Compound & Symmetry & System & Method & Remark & Density of electronic states g(E) within roughly 0.4 eV on either side of the Fermi level [states/eV per atom] \\
\hline
Au$_{2}$CuZn$_{4}$ & R-3m, No. 166 & neutral Cu-site vacancy, 28-atom cell & LDA & doubtful & 0.257 \\